Calculated properties

crystal  symmetry  method  volume per atom [A^3/atom]
TiNi2As2  P-3m1, No. 164  r2SCAN+rVV10  14.8
CaZn2CoTe4  Cm  r2SCAN  27.4